compound  space group  case  functional  remark  top zone-centre optical mode [cm-1]
CdZnTe2  P-4m2  under uniaxial strain of +1.6% in the [001] direction, other dimensions fixed  GGA-PBE  without LO-TO splitting  160
MoAg  Cmmm  -  PET-OMAD-S (machine-learned potential)  without LO-TO splitting  211